Ge dangling bond with mixed back-bonding (two Si, one Ge) near SiO2-covered relaxed Si0.75Ge0.25(001), 0.9 Å into the Si0.75Ge0.25 from interface 1, total charge 0, reaction: Ge• + HCl → Ge-Cl + H
functional: DFT-HSE06
remark: one path at one site in one model; the released atom ends up bonded, not free; an end point may not be fully relaxed; the path dips below its end; the products have a lower arrangement; not checked against measurements
final-state energy relative to the isolated neutral dangling bond and gas-phase HCl: 0.85 eV